According to PET-OMat-S (machine-learned potential), PdNiSn (P4/nmm) (remark: doubtful: the cell is unstable against strain in DFT) has an elastic stiffness c11 of 140.1 GPa, an elastic stiffness c12 of 122.4 GPa, an elastic stiffness c13 of 112.3 GPa, an elastic stiffness c33 of 191.7 GPa and an elastic stiffness c44 of -32.54 GPa.

According to SevenNet-l3i5 (machine-learned potential), MoFe2InN (P4/mmm) has an elastic stiffness c11 of 175.4 GPa, an elastic stiffness c12 of 207.6 GPa, an elastic stiffness c13 of 150.3 GPa, an elastic stiffness c33 of 269.4 GPa and an elastic stiffness c44 of 55.15 GPa.

At the MACE-MPA-0 (machine-learned potential) level, Sr2FeAgO6 (R-3) (remark: doubtful: the cell is unstable against strain in DFT) shows an elastic stiffness c11 of 75.76 GPa, an elastic stiffness c12 of 189.4 GPa, an elastic stiffness c13 of 74.44 GPa, an elastic stiffness c33 of 182.0 GPa and an elastic stiffness c44 of -33.38 GPa.

According to BLYP, Sr2LaFeO6 (Fm-3m) (remark: not the ground state) has an elastic stiffness c11 of 219.1 GPa, an elastic stiffness c12 of 72.91 GPa, an elastic stiffness c44 of -48.54 GPa and a largest single-site spin moment (m_max) of 2.451 Bohr magnetons.

According to PET-MAD-S 1.6 (machine-learned potential), ZrCu5Sb (P4/mmm) (remark: doubtful: it relaxed to a cell whose proportions differ from the given one's by over 8%) has an elastic stiffness c11 of 96.15 GPa, an elastic stiffness c12 of 116.1 GPa, an elastic stiffness c13 of 91.98 GPa, an elastic stiffness c33 of 140.0 GPa and an elastic stiffness c44 of 12.14 GPa.

At the SevenNet-0 (machine-learned potential) level, Ni3Ga2Zn (P-3m1) shows an elastic stiffness c11 of 201.0 GPa, an elastic stiffness c12 of 133.4 GPa, an elastic stiffness c13 of 109.3 GPa, an elastic stiffness c33 of 210.8 GPa and an elastic stiffness c44 of 16.37 GPa.

According to CHGNet 0.3.0+D3(BJ) (machine-learned potential), BaNiF6 (R-3) has an elastic stiffness c11 of 40.75 GPa, an elastic stiffness c12 of 37.49 GPa, an elastic stiffness c13 of 24.54 GPa, an elastic stiffness c33 of 53.31 GPa and an elastic stiffness c44 of -1.37 GPa.

At the DFT-PBEsol level, Rb2InBr5 (P4/mmm) shows an elastic stiffness c11 of 23.36 GPa, an elastic stiffness c12 of 2.09 GPa, an elastic stiffness c13 of 4.15 GPa, an elastic stiffness c33 of 42.56 GPa, an elastic stiffness c44 of -0.61 GPa and an ω_max(Γ) of the simulation cell of 195.6 cm-1.

At the PET-OMAD-S (machine-learned potential) level, VPdSi2 (P4/mmm) (remark: doubtful: the cell is unstable against strain in DFT) shows an elastic stiffness c11 of 161.8 GPa, an elastic stiffness c12 of 213.7 GPa, an elastic stiffness c13 of 144.2 GPa, an elastic stiffness c33 of 247.5 GPa and an elastic stiffness c44 of 44.56 GPa.

According to PET-OMAD-S (machine-learned potential), La3Zr2N4 (P-3m1) has an elastic stiffness c11 of 195.6 GPa, an elastic stiffness c12 of 57.47 GPa, an elastic stiffness c13 of -3.40 GPa, an elastic stiffness c33 of -9.91 GPa and an elastic stiffness c44 of -1.95 GPa.

According to PET-MAD-S 1.6+D3(BJ) (machine-learned potential), NaCuS (F-43m) (remark: doubtful: the cell is unstable against strain in DFT) has an elastic stiffness c11 of 98.31 GPa, an elastic stiffness c12 of 33.34 GPa and an elastic stiffness c44 of -57.45 GPa.

According to rigid-ion Morse (force field), SrMgO2 (P4/nmm) (remark: doubtful: the cell is unstable against strain in DFT) has an elastic stiffness c11 of -113.8 GPa, an elastic stiffness c12 of 371.1 GPa, an elastic stiffness c13 of 34.70 GPa, an elastic stiffness c33 of 166.8 GPa and an elastic stiffness c44 of 27.29 GPa.

At the MACE-MPA-0 (machine-learned potential) level, PtCu2Al (F-43m) shows an elastic stiffness c11 of 145.5 GPa, an elastic stiffness c12 of 157.2 GPa and an elastic stiffness c44 of 84.15 GPa.

At the PET-MAD-S 1.6 (machine-learned potential) level, ScB3As4 (P-4m2) (remark: doubtful: the cell is unstable against strain in DFT) shows an elastic stiffness c11 of 180.4 GPa, an elastic stiffness c12 of 34.21 GPa, an elastic stiffness c13 of 87.28 GPa, an elastic stiffness c33 of 202.8 GPa and an elastic stiffness c44 of -284.2 GPa.

At the DFT-PBEsol level, In2Au2Pd (P-3m1) (remark: doubtful: the cell is unstable against strain in DFT) shows an elastic stiffness c11 of 117.2 GPa, an elastic stiffness c12 of 129.3 GPa, an elastic stiffness c13 of 73.86 GPa, an elastic stiffness c33 of 166.2 GPa and an elastic stiffness c44 of 21.97 GPa.

According to PET-MAD-S 1.6 (machine-learned potential), ZrMo3Ge2 (I4mm) (remark: doubtful: it relaxed to a cell whose proportions differ from the given one's by over 8%) has an elastic stiffness c11 of 182.3 GPa, an elastic stiffness c12 of 212.1 GPa, an elastic stiffness c13 of 140.3 GPa, an elastic stiffness c33 of 290.8 GPa and an elastic stiffness c44 of 55.10 GPa.

At the PET-MAD-S 1.6 (machine-learned potential) level, ScTa5 (P-62m) shows an elastic stiffness c11 of -162.3 GPa, an elastic stiffness c12 of 464.7 GPa, an elastic stiffness c13 of 103.2 GPa, an elastic stiffness c33 of 223.6 GPa and an elastic stiffness c44 of 8.28 GPa.

According to DFT-PBEsol, MgAg2GeO4 (I-4) (remark: doubtful: the cell is unstable against strain in DFT) has an elastic stiffness c11 of 94.01 GPa, an elastic stiffness c12 of 138.7 GPa, an elastic stiffness c13 of 92.81 GPa, an elastic stiffness c33 of 111.7 GPa and an elastic stiffness c44 of -22.20 GPa.

According to DFT-HSE06, Sr2MnSnO6 (I4/m) (remark: doubtful: the cell is unstable against strain in DFT) has an elastic stiffness c11 of 309.4 GPa, an elastic stiffness c12 of 98.99 GPa, an elastic stiffness c13 of 115.3 GPa, an elastic stiffness c33 of 320.0 GPa and an elastic stiffness c44 of -265.5 GPa.

At the DFT-PBEsol level, V4CoZn (P4/mmm) (remark: doubtful: the cell is unstable against strain in DFT) shows an elastic stiffness c11 of 273.5 GPa, an elastic stiffness c12 of 148.3 GPa, an elastic stiffness c13 of 141.9 GPa, an elastic stiffness c33 of 308.8 GPa and an elastic stiffness c44 of 78.71 GPa.

At the DFT-PBEsol level, LaBiO4 (I4_1/a) (remark: doubtful: the cell is unstable against strain in DFT) shows an elastic stiffness c11 of 176.7 GPa, an elastic stiffness c12 of 121.9 GPa, an elastic stiffness c13 of 67.26 GPa, an elastic stiffness c33 of 156.5 GPa and an elastic stiffness c44 of 21.05 GPa.

According to GFN1-xTB (tight binding), ZrSi3C4 (P-4m2) (remark: doubtful: the cell is unstable against strain in DFT) has an elastic stiffness c11 of 346.9 GPa, an elastic stiffness c12 of 62.06 GPa, an elastic stiffness c13 of 124.2 GPa, an elastic stiffness c33 of 236.3 GPa and an elastic stiffness c44 of -4.93 GPa.

At the SevenNet-0 (machine-learned potential) level, CsYS2O8 (P-3m1) shows an elastic stiffness c11 of 55.70 GPa, an elastic stiffness c12 of 38.46 GPa, an elastic stiffness c13 of 11.81 GPa, an elastic stiffness c33 of 21.54 GPa and an elastic stiffness c44 of -15.90 GPa.

According to PET-MAD-S 1.6 (machine-learned potential), Zr2PtAu (P4/mmm) (remark: doubtful: it relaxed to a cell whose proportions differ from the given one's by over 8%) has an elastic stiffness c11 of 149.2 GPa, an elastic stiffness c12 of 80.67 GPa, an elastic stiffness c13 of 132.2 GPa, an elastic stiffness c33 of 192.8 GPa and an elastic stiffness c44 of 47.05 GPa.